Relaxed structures from a DFT study of these cases:
- C on O's site with added H near the interface of amorphous HfO2 on amorphous InGaZn4O7
- C on O's site near the interface of amorphous HfO2 on amorphous InGaZn4O7

They can include metastable forms and reference structures, such as a clean host or a free molecule. Learned potentials proposed many of the starting structures, and made any amorphous part.

A periodic cell (CGa11Hf40In11O156Zn44, charge +3, net moment 1 μB), relaxed in r2SCAN:
263
Lattice="11 0 0 0 11 0 0 0 26.5684" pbc="T T T"
O 4.424 8.628 0.11
O 10.975 7.125 0.535
O 2.982 6.49 0.643
In 1.495 2.526 0.841
O 6.822 9 0.877
O 9.749 9.51 0.854
Zn 0.186 10.798 1.041
Zn 7.361 7.134 1.097
O 6.206 5.562 1.283
Zn 5.922 1.829 1.423
Zn 2.876 8.393 1.365
O 5.193 0.013 1.493
O 1.333 4.489 1.484
O 1.89 9.984 1.481
In 8.033 10.552 1.548
Zn 4.447 5.998 1.918
O 10.89 1.579 2.022
Zn 3.352 0.085 2.135
Zn 10.205 7.955 2.154
O 7.825 1.477 2.29
Zn 5.591 9.215 2.447
O 2.65 1.882 2.481
O 5.429 3.272 2.598
O 8.955 4.152 2.623
Zn 6.981 4.381 2.635
Ga 9.334 2.385 2.745
O 8.46 7.283 2.769
O 4.328 7.842 2.789
Zn 1.498 5.193 3.234
O 3.475 5.488 3.619
O 0.151 6.54 3.636
O 7.086 9.994 3.56
Zn 1.013 1.87 3.714
In 3.751 3.242 3.735
O 10.3 9.207 3.893
O 4.032 10.578 3.976
In 9.109 5.721 4.071
Zn 5.817 0.265 4.363
Ga 3.713 7.19 4.426
Zn 8.252 8.698 4.383
O 9.985 1.918 4.504
O 1.748 3.549 4.469
O 7.156 4.896 4.564
O 2.241 8.386 4.59
Ga 0.446 7.985 4.745
Zn 10.154 10.977 4.673
O 5.031 2.078 5.04
O 1.3 0.343 5.115
Ga 2.771 10.092 5.152
Zn 6.387 3.382 5.381
O 8.287 7.235 5.659
O 4.97 7.323 5.802
O 10.056 4.983 5.853
Zn 1.052 4.662 5.964
Zn 6.638 6.169 6.002
Zn 9.557 3.099 6.076
O 8.926 10.456 6.083
O 2.249 6.076 6.424
O 6.031 10.874 6.374
O 0.071 7.978 6.542
Ga 1.174 1.383 6.664
O 7.763 2.463 6.71
Zn 5.385 9.028 6.749
Zn 4.661 1.313 6.767
O 5.45 4.59 6.798
Ga 7.706 0.551 6.895
O 3.393 9.638 6.856
O 0.432 3.013 7.004
Zn 4.025 5.81 7.064
In 9.498 6.588 7.303
Zn 10.198 9.605 7.319
O 2.838 1.224 7.465
Zn 1.856 7.6 7.596
O 0.12 0.316 7.751
O 7.712 5.532 8.03
In 6.604 3.669 8.344
O 6.421 8.375 8.364
Ga 2.672 10.488 8.431
O 5.216 2.065 8.505
O 7.72 0.314 8.716
O 3.616 6.979 8.713
O 9.465 8.42 8.731
Zn 0.573 3.891 8.782
O 10.676 5.596 8.77
O 1.521 9.081 8.815
Zn 3.292 2.337 9.231
O 2.407 4.038 9.418
Zn 4.705 8.432 9.412
Ga 0.218 0.961 9.476
Zn 5.776 0.571 9.578
In 6.851 6.467 9.64
O 4.218 10.292 9.561
In 7.791 9.389 9.707
O 2.006 0.727 9.882
O 10.551 2.601 9.923
O 5.456 4.858 9.993
In 3.487 5.575 10.221
In 0.009 9.006 10.286
Zn 8.282 1.319 10.404
O 7.335 3.038 10.36
O 10.079 10.889 10.422
Ga 10.346 5.955 10.518
O 5.885 7.808 10.871
O 8.536 5.976 11.003
O 0.575 7.184 11.006
O 4.054 2.039 11.074
O 6.895 10.928 11.063
Zn 5.538 3.285 11.303
O 8.881 8.787 11.448
In 3.339 10.832 11.488
Zn 8.216 4.17 11.609
C 0.215 4.466 11.792
Zn 10.581 2.449 11.887
O 1.625 9.678 11.95
O 1.351 4.629 12.109
O 3.637 6.532 12.162
Zn 2.009 7.773 12.187
Zn 9.287 10.538 12.245
O 8.952 1.521 12.359
Zn 2.724 2.342 12.416
Zn 8.31 7.397 12.63
Ga 5.096 7.805 12.603
O 4.711 9.633 12.572
Zn 6.394 10.701 12.922
O 0.958 1.689 12.967
O 5.163 3.96 13.126
O 6.538 6.955 13.427
O 3.66 0.842 13.485
O 8.224 4.054 13.504
Zn 3.62 5.084 13.675
Zn 1.042 10.729 13.71
O 6.494 1.569 13.826
O 10.194 9.927 13.811
Zn 6.501 5.036 13.941
O 1.468 7.273 13.911
Ga 8.224 2.225 13.987
O 9.482 6.683 14.02
O 2.852 3.25 14.158
O 7.246 9.523 14.238
Zn 10.758 8.117 14.361
O 4.527 8.136 14.649
Zn 4.088 10.227 14.601
Hf 4.763 2.199 14.671
O 10.849 4.227 14.839
Hf 1.068 2.611 14.942
O 2.18 9.702 15.014
Zn 0.985 5.709 15.071
O 9.397 1.474 15.199
Hf 9.133 5.23 15.394
O 2.959 5.693 15.414
Hf 8.795 10.183 15.396
O 1.023 0.833 15.631
O 7.156 5.813 15.648
Hf 2.69 7.803 15.564
Hf 6.497 7.8 15.568
O 4.756 0.665 16.011
O 4.97 3.738 15.998
O 8.083 3.597 16.112
O 8.422 8.293 16.198
O 0.736 7.305 16.252
O 10.517 9.618 16.36
O 7.563 0.357 16.482
O 1.811 3.325 16.705
O 5.218 6.585 16.952
O 5.802 9.084 16.971
Hf 1.378 10.382 17.011
Hf 8.73 1.968 17.23
Hf 3.352 4.62 17.197
O 9.695 5.921 17.191
O 2.854 8.848 17.313
Hf 6.553 4.598 17.385
Hf 10.211 7.911 17.528
Hf 5.863 0.052 17.66
O 2.065 0.82 18.138
O 10.257 0.853 18.105
O 10.152 3.405 18.084
O 7.241 2.84 18.312
O 2.955 6.257 18.31
Hf 4.458 7.901 18.273
Hf 0.894 2.346 18.508
O 4.864 4.227 18.495
O 0.332 9.429 18.645
O 7.571 5.707 18.71
O 7.565 0.327 18.922
O 8.795 8.638 18.887
O 4.797 9.868 18.986
O 2.309 3.836 19.124
O 5.114 1.472 19.201
Hf 9.438 5.037 19.212
O 0.321 6.92 19.296
Hf 9.406 10.573 19.559
O 5.666 7.414 19.836
Hf 4.174 3.206 20.115
Hf 1.819 5.681 20.096
Hf 7.202 1.966 20.32
Hf 7.678 7.744 20.317
O 8.597 3.636 20.412
Hf 1.093 8.771 20.385
O 0.631 2.003 20.482
O 2.407 10.316 20.537
O 2.796 7.573 20.582
Hf 4.365 10.967 20.557
O 10.93 4.675 20.686
O 9.025 1.145 20.758
O 8.973 6.403 20.883
O 10.896 10.351 21.048
O 5.886 3.402 21.091
O 3.336 1.665 21.185
O 3.538 4.953 21.165
O 8.374 9.528 21.245
O 6.186 0.503 21.407
Hf 10.019 2.741 21.576
Hf 4.706 7.4 21.684
Hf 1.584 0.713 21.836
O 4.707 9.457 21.906
O 10.959 7.987 22.045
O 6.723 8.009 22.166
O 1.403 5.949 22.282
Hf 10.204 5.913 22.464
O 7.86 2.517 22.634
O 5.747 5.885 22.612
Hf 6.587 10.058 22.747
O 10.838 1.173 22.918
O 1.729 3.258 22.936
Hf 6.556 4.074 22.947
Hf 9.906 9.867 22.853
O 1.637 9.724 22.984
Hf 2.954 4.678 23.138
O 10.304 3.965 23.188
O 3.564 7.281 23.345
O 8.28 5.503 23.399
Hf 1.535 7.709 23.467
O 8.301 10.896 23.532
O 4.633 3.488 23.609
O 2.365 1.001 23.77
O 8.849 8.276 23.768
Hf 7.123 7.081 24.096
O 5.744 0.585 24.207
Hf 0.556 2.476 24.485
O 10.952 6.723 24.455
O 6.056 8.886 24.5
Hf 7.78 1.52 24.637
O 10.797 9.68 24.728
Hf 4.075 1.901 24.848
O 2.454 5.697 24.844
O 7.207 3.591 24.936
Zn 9.16 4.154 24.9
Hf 1.86 10.443 24.996
O 9.566 2.104 25.087
O 5.609 6.113 25.228
O 2.163 8.422 25.277
Hf 3.932 7.172 25.45
O 2.418 2.93 25.572
Hf 9.861 8.105 25.638
O 0.005 4.109 25.738
O 3.68 0.043 25.752
O 8.205 6.997 25.897
O 0.838 0.895 26.041
Hf 5.582 10.203 26.046
Zn 5.935 4.411 26.236
O 7.31 0.409 26.29
O 5.139 2.616 26.362
Hf 1.113 5.643 26.411

A periodic cell (CGa11Hf40In11O156Zn44, charge +3, net moment 1 μB), relaxed in r2SCAN:
263
Lattice="11 0 0 0 11 0 0 0 26.5684" pbc="T T T"
O 4.375 8.604 0.161
O 10.963 7.097 0.535
O 2.954 6.444 0.666
In 1.487 2.467 0.862
O 6.778 8.941 0.896
O 9.716 9.473 0.854
Zn 0.167 10.747 1.05
Zn 7.333 7.075 1.077
O 6.173 5.519 1.308
Zn 5.91 1.745 1.404
O 1.293 4.428 1.494
Zn 2.837 8.329 1.451
O 1.846 9.923 1.549
In 7.992 10.477 1.578
O 5.164 10.938 1.552
O 10.873 1.513 2.041
Zn 4.423 5.968 1.965
Zn 10.19 7.916 2.142
Zn 3.326 0.004 2.184
O 7.79 1.373 2.378
O 2.634 1.81 2.49
Zn 5.536 9.085 2.477
O 5.408 3.182 2.571
O 8.927 4.039 2.573
Zn 6.952 4.277 2.605
O 8.452 7.202 2.731
Ga 9.313 2.28 2.781
O 4.231 7.76 2.874
Zn 1.491 5.106 3.241
O 3.461 5.364 3.616
O 0.139 6.465 3.63
O 7.048 9.882 3.578
Zn 0.999 1.762 3.717
In 3.755 3.153 3.735
O 10.239 9.132 3.897
In 9.095 5.612 3.983
O 3.999 10.559 4.052
Zn 5.82 0.19 4.349
Zn 8.22 8.582 4.351
O 9.966 1.806 4.542
O 1.747 3.432 4.496
O 7.154 4.778 4.538
Ga 3.594 7.024 4.564
O 2.181 8.336 4.579
Ga 0.398 7.926 4.732
Zn 10.129 10.867 4.782
O 5.073 2.003 5.027
O 1.258 0.261 5.139
Ga 2.731 10.007 5.18
Zn 6.446 3.267 5.394
O 8.227 7.101 5.589
O 10.071 4.857 5.744
O 5.017 7.339 5.705
Zn 1.075 4.626 5.93
Zn 6.49 6.089 5.86
Zn 9.596 2.991 6.114
O 2.382 6.068 6.218
O 8.99 10.266 6.237
O 6.053 10.783 6.4
O 0.081 7.876 6.548
Ga 1.184 1.393 6.633
Zn 4.701 1.236 6.738
O 7.806 2.33 6.746
Zn 5.407 8.937 6.689
O 5.465 4.513 6.802
Ga 7.752 0.403 6.949
O 3.278 9.441 6.902
O 0.472 3.024 7.059
In 9.472 6.427 7.112
Zn 3.771 5.251 7.286
O 2.863 1.109 7.384
Zn 1.999 7.649 7.488
Zn 10.368 9.481 7.492
O 0.039 0.395 7.722
O 7.79 5.404 8.07
In 6.655 3.593 8.326
O 6.414 8.314 8.341
Ga 2.638 10.459 8.426
O 5.263 1.984 8.479
O 10.754 5.686 8.608
O 2.748 4.127 8.701
O 7.742 0.18 8.784
Zn 0.738 4.049 8.838
O 3.512 6.968 8.76
O 1.316 9.161 8.757
O 9.454 8.181 8.927
Zn 3.343 2.332 9.12
Ga 0.229 1.097 9.389
Zn 4.686 8.366 9.385
Zn 5.788 0.473 9.521
In 6.805 6.432 9.548
O 4.19 10.243 9.551
O 2.021 0.767 9.828
In 7.703 9.283 9.83
O 10.729 2.757 9.989
O 5.437 4.869 9.978
Ga 10.103 6.673 9.983
In 3.441 5.525 10.253
O 7.366 3.047 10.357
O 10.176 0.09 10.536
Zn 8.199 1.281 10.464
In 0.175 9.252 10.543
O 6.009 7.888 10.846
O 8.581 6.072 10.914
O 4.008 2.188 11.017
C 1.329 4.904 10.992
O 0.461 7.241 11.091
O 6.836 10.939 11.114
Zn 5.573 3.353 11.325
Zn 8.364 4.242 11.477
O 8.96 8.869 11.501
In 3.418 10.928 11.476
Zn 10.662 2.145 11.81
O 0.809 4.56 12.02
O 1.728 9.736 11.956
O 3.739 6.639 12.205
Zn 2.15 7.841 12.152
O 8.927 1.542 12.387
Zn 9.174 10.58 12.351
Zn 2.783 2.404 12.454
Zn 8.403 7.383 12.605
Ga 5.179 7.876 12.605
O 4.719 9.672 12.573
O 1.024 1.742 13.003
Zn 6.338 10.814 12.998
O 5.222 4.035 13.145
O 3.759 0.906 13.447
O 8.303 4.123 13.387
O 6.635 7.041 13.417
Zn 0.388 5.741 13.643
Zn 3.728 5.183 13.765
O 1.448 7.282 13.816
Zn 1.06 10.841 13.797
O 6.536 1.67 13.871
Zn 6.627 5.1 13.884
O 10.23 10.003 13.851
Ga 8.269 2.347 13.997
O 9.642 6.67 13.974
O 2.881 3.34 14.154
O 7.257 9.627 14.238
Zn 10.777 8.252 14.518
Zn 4.079 10.232 14.633
Hf 4.801 2.264 14.703
O 10.834 4.263 14.749
O 4.551 8.185 14.698
Hf 1.117 2.732 14.994
O 2.182 9.72 14.968
O 9.394 1.532 15.216
Hf 8.789 10.313 15.416
Hf 9.226 5.293 15.533
O 3.06 5.765 15.46
O 1.077 0.909 15.63
O 7.248 5.88 15.609
Hf 2.596 7.735 15.555
Hf 6.522 7.858 15.568
O 4.751 0.71 16.013
O 4.996 3.792 16.017
O 8.135 3.681 16.1
O 8.503 8.335 16.122
O 0.675 7.668 16.222
O 7.548 0.456 16.511
O 10.421 9.882 16.506
O 1.841 3.351 16.749
O 5.367 6.624 16.997
O 5.882 9.147 16.994
Hf 1.402 10.393 16.987
Hf 3.337 4.691 17.196
Hf 8.729 2.045 17.258
O 9.763 6.034 17.269
O 2.918 8.879 17.255
Hf 6.543 4.69 17.385
Hf 10.202 8.043 17.575
Hf 5.858 0.118 17.68
O 10.182 3.511 18.038
O 2.024 0.841 18.14
O 10.206 0.991 18.227
Hf 4.504 7.964 18.235
O 7.233 2.908 18.306
O 2.979 6.334 18.311
Hf 0.88 2.383 18.54
O 4.859 4.293 18.5
O 7.589 5.758 18.719
O 0.356 9.495 18.676
O 8.754 8.715 18.904
O 7.542 0.379 18.955
O 4.785 9.92 18.986
O 5.107 1.524 19.213
O 2.291 3.896 19.156
Hf 9.445 5.085 19.243
O 0.336 6.996 19.332
Hf 9.384 10.634 19.598
O 5.645 7.464 19.853
Hf 4.164 3.262 20.115
Hf 1.806 5.732 20.125
Hf 7.181 2.004 20.34
Hf 7.656 7.786 20.34
O 8.608 3.64 20.402
Hf 1.082 8.814 20.427
O 0.607 2.044 20.514
Hf 4.349 0.008 20.569
O 2.396 10.367 20.557
O 10.916 4.723 20.708
O 2.757 7.602 20.663
O 8.98 1.155 20.838
O 8.953 6.441 20.903
O 5.875 3.446 21.105
O 10.875 10.385 21.08
O 3.322 1.715 21.183
O 3.532 4.994 21.192
O 8.354 9.555 21.275
O 6.162 0.539 21.433
Hf 9.993 2.757 21.612
Hf 4.681 7.419 21.703
Hf 1.573 0.756 21.855
O 4.683 9.485 21.913
O 10.936 8.004 22.067
O 6.697 8.039 22.187
O 1.383 5.946 22.307
Hf 10.179 5.937 22.491
O 5.738 5.91 22.634
O 7.834 2.547 22.663
Hf 6.547 10.085 22.774
Hf 9.874 9.885 22.874
O 10.821 1.181 22.951
O 1.7 3.241 22.955
Hf 6.526 4.091 22.978
O 1.633 9.723 22.985
O 10.279 3.979 23.211
Hf 2.921 4.672 23.151
O 8.253 5.509 23.412
O 3.557 7.28 23.376
Hf 1.527 7.713 23.47
O 4.606 3.493 23.632
O 8.268 10.905 23.576
O 2.369 0.991 23.779
O 8.824 8.278 23.782
Hf 7.09 7.089 24.104
O 5.712 0.582 24.226
Hf 0.521 2.476 24.516
O 10.936 6.721 24.454
O 6.022 8.889 24.528
Hf 7.739 1.525 24.68
O 10.783 9.672 24.736
Hf 4.051 1.889 24.857
Zn 9.125 4.165 24.917
O 2.432 5.678 24.861
O 7.181 3.598 24.967
Hf 1.841 10.43 24.993
O 9.53 2.097 25.115
O 5.588 6.112 25.254
O 2.143 8.417 25.286
Hf 3.897 7.154 25.485
O 2.386 2.916 25.593
Hf 9.847 8.087 25.637
O 10.964 4.106 25.744
O 3.651 0.031 25.783
O 8.194 6.971 25.895
O 0.814 0.869 26.054
Hf 5.534 10.173 26.087
O 7.25 0.412 26.347
Zn 5.89 4.394 26.255
O 5.12 2.588 26.369
Hf 1.097 5.606 26.432

A periodic cell (CGa11Hf40In11O156Zn44, charge +4), relaxed in r2SCAN:
263
Lattice="11 0 0 0 11 0 0 0 26.5684" pbc="T T T"
O 4.409 8.614 0.119
O 10.973 7.112 0.537
O 2.975 6.458 0.645
In 1.478 2.5 0.856
O 6.808 8.969 0.871
O 9.728 9.489 0.85
Zn 0.166 10.773 1.035
Zn 7.338 7.098 1.07
O 6.182 5.536 1.288
Zn 5.895 1.783 1.411
Zn 2.845 8.363 1.354
O 1.316 4.461 1.5
O 1.864 9.955 1.484
O 5.172 10.971 1.51
In 8.01 10.516 1.558
Zn 4.421 5.954 1.931
O 10.862 1.537 2.027
Zn 3.331 0.04 2.145
Zn 10.205 7.943 2.147
O 7.774 1.42 2.346
Zn 5.567 9.162 2.435
O 2.622 1.834 2.487
O 5.365 3.237 2.557
O 8.928 4.072 2.559
Zn 6.949 4.288 2.583
O 8.457 7.237 2.727
Ga 9.304 2.311 2.764
O 4.283 7.809 2.787
Zn 1.474 5.144 3.252
O 3.439 5.446 3.636
O 0.135 6.503 3.641
O 7.063 9.935 3.565
Zn 0.984 1.794 3.703
In 3.727 3.188 3.738
O 10.26 9.164 3.898
In 9.094 5.641 3.97
O 4.01 10.566 4.001
Zn 5.813 0.235 4.346
Zn 8.242 8.631 4.334
Ga 3.626 7.169 4.41
O 9.952 1.84 4.528
O 1.727 3.466 4.491
O 7.137 4.803 4.502
O 2.189 8.383 4.583
Ga 0.41 7.952 4.754
Zn 10.128 10.901 4.769
O 5.032 2.059 5.048
O 1.263 0.314 5.136
Ga 2.738 10.073 5.162
Zn 6.396 3.334 5.418
O 8.2 7.144 5.578
O 10.036 4.89 5.752
Zn 6.508 6.165 5.761
O 4.895 7.314 5.763
Zn 1.048 4.61 5.95
Zn 9.547 3.026 6.089
O 8.988 10.314 6.225
O 2.206 6.041 6.421
O 6.046 10.828 6.368
O 10.993 7.919 6.543
Ga 1.168 1.428 6.636
Zn 4.635 1.23 6.742
O 7.773 2.368 6.731
Zn 5.34 9.004 6.7
O 5.535 4.685 6.84
Ga 7.735 0.441 6.925
O 3.374 9.669 6.865
O 0.41 3.038 7.08
Zn 3.976 5.784 7.055
In 9.453 6.463 7.117
O 2.815 1.222 7.453
Zn 10.333 9.528 7.503
O 0.049 0.416 7.737
Zn 1.583 7.343 7.807
O 7.973 5.319 8.173
In 6.671 3.609 8.335
O 6.395 8.293 8.285
Ga 2.58 10.449 8.412
O 5.233 2.048 8.451
O 10.98 5.876 8.611
O 3.51 7.019 8.72
O 7.727 0.192 8.754
Zn 0.667 4.072 8.807
O 1.245 9.135 8.794
O 9.341 8.108 8.855
Zn 3.316 2.341 9.182
O 2.579 4.116 9.177
Ga 0.23 1.185 9.38
Zn 4.705 8.4 9.353
Zn 5.744 0.543 9.497
In 6.921 6.439 9.52
O 4.163 10.245 9.515
In 7.663 9.31 9.776
O 1.985 0.729 9.856
O 5.569 4.858 9.975
Ga 10.107 6.738 9.993
O 10.758 2.838 10.084
In 3.633 5.565 10.173
O 7.396 3.005 10.364
O 10.156 0.199 10.533
Zn 8.204 1.23 10.482
In 0.127 9.346 10.651
O 6.035 7.851 10.796
O 8.639 6.058 10.946
O 4.089 2.071 11.043
O 0.462 7.29 11.104
O 6.746 10.942 11.058
Zn 5.625 3.289 11.336
O 8.98 8.876 11.41
In 3.409 10.873 11.436
Zn 8.426 4.197 11.46
O 1.813 4.405 11.678
Zn 10.616 1.894 11.834
C 0.761 4.758 11.927
O 1.717 9.749 12.006
O 3.7 6.601 12.077
Zn 2.135 7.844 12.158
O 8.858 1.496 12.43
Zn 2.851 2.298 12.488
Ga 5.18 7.825 12.521
O 4.668 9.579 12.531
Zn 8.868 10.48 12.516
Zn 8.381 7.43 12.595
Zn 6.129 10.981 12.929
O 1.049 1.742 13.005
O 5.184 4.083 13.092
O 8.313 4.127 13.387
O 6.611 7.082 13.438
O 3.863 0.807 13.451
Zn 0.192 5.819 13.556
Zn 3.727 5.112 13.81
Zn 6.637 5.091 13.828
O 1.429 7.228 13.803
O 10.255 9.972 13.825
Zn 1.036 10.807 13.806
O 6.498 1.777 13.899
O 7.482 9.967 13.868
Ga 8.267 2.344 14.026
O 9.552 6.723 14.022
O 2.885 3.237 14.203
Zn 10.772 8.274 14.597
Zn 4.019 10.151 14.641
O 10.826 4.306 14.721
O 4.49 8.144 14.721
Hf 4.775 2.228 14.783
Hf 1.057 2.709 14.995
O 2.125 9.653 15.005
O 9.435 1.569 15.245
Hf 8.766 10.259 15.407
O 3.066 5.721 15.458
O 1.076 0.881 15.623
Hf 9.191 5.281 15.553
O 7.182 5.801 15.617
Hf 2.522 7.666 15.591
Hf 6.361 7.717 15.647
O 4.98 3.772 16.046
O 8.272 8.382 15.977
O 4.712 0.675 16.058
O 8.138 3.655 16.126
O 0.624 7.427 16.212
O 7.518 0.427 16.466
O 10.455 9.697 16.459
O 1.779 3.341 16.748
O 5.776 9.11 17
Hf 1.381 10.41 17.013
O 5.314 6.581 17.057
Hf 3.308 4.644 17.202
Hf 8.724 1.993 17.261
O 9.668 6.009 17.32
O 2.82 8.845 17.295
Hf 6.524 4.644 17.414
Hf 5.846 0.071 17.686
Hf 10.316 7.95 17.681
O 10.144 3.458 18.082
O 2.043 0.852 18.151
O 10.242 0.918 18.153
O 7.248 2.906 18.332
O 2.928 6.298 18.276
Hf 4.416 7.951 18.292
Hf 0.87 2.372 18.548
O 4.833 4.258 18.508
O 0.352 9.515 18.713
O 7.523 5.746 18.765
O 8.755 8.682 18.837
O 7.571 0.371 18.908
O 4.75 9.904 19.003
O 5.123 1.498 19.221
O 2.284 3.874 19.157
Hf 9.366 5.017 19.269
O 0.386 7.044 19.319
Hf 9.404 10.595 19.583
O 5.642 7.463 19.844
Hf 4.164 3.241 20.128
Hf 1.817 5.711 20.119
Hf 7.181 1.976 20.335
Hf 7.658 7.765 20.294
O 0.607 2.042 20.521
O 8.567 3.637 20.466
Hf 1.123 8.824 20.453
Hf 4.361 0.002 20.588
O 2.825 7.606 20.573
O 2.41 10.375 20.565
O 10.913 4.738 20.68
O 9.002 1.153 20.784
O 8.975 6.446 20.873
O 5.877 3.419 21.107
O 10.892 10.388 21.087
O 3.333 1.703 21.204
O 3.535 4.986 21.174
O 8.385 9.532 21.229
O 6.191 0.512 21.421
Hf 9.989 2.733 21.631
Hf 4.703 7.422 21.698
Hf 1.577 0.757 21.86
O 4.697 9.48 21.926
O 10.955 8 22.066
O 6.722 8.026 22.16
O 1.403 5.964 22.282
Hf 10.189 5.936 22.473
O 5.743 5.899 22.622
O 7.849 2.517 22.662
Hf 6.572 10.065 22.768
O 10.824 1.19 22.948
Hf 9.893 9.868 22.869
O 1.723 3.258 22.954
Hf 6.548 4.084 22.962
O 1.651 9.713 22.984
Hf 2.947 4.684 23.146
O 10.299 3.984 23.205
O 8.266 5.506 23.379
O 3.555 7.283 23.357
Hf 1.525 7.706 23.495
O 4.623 3.497 23.623
O 8.29 10.896 23.551
O 2.357 1.002 23.785
O 8.838 8.272 23.771
Hf 7.111 7.079 24.087
O 5.731 0.574 24.213
Hf 0.546 2.481 24.512
O 10.936 6.712 24.46
O 6.043 8.877 24.506
Hf 7.765 1.523 24.661
O 10.799 9.661 24.73
O 2.434 5.696 24.845
Hf 4.062 1.899 24.851
O 7.207 3.602 24.949
Zn 9.151 4.161 24.918
Hf 1.855 10.435 25.004
O 9.552 2.103 25.105
O 5.603 6.105 25.231
O 2.155 8.417 25.299
Hf 3.926 7.158 25.457
O 2.41 2.925 25.596
Hf 9.849 8.089 25.642
O 3.669 0.038 25.762
O 10.99 4.103 25.755
O 8.201 6.965 25.884
O 0.825 0.884 26.047
Hf 5.564 10.189 26.053
Zn 5.918 4.4 26.236
O 7.285 0.407 26.315
O 5.147 2.595 26.351
Hf 1.108 5.624 26.427
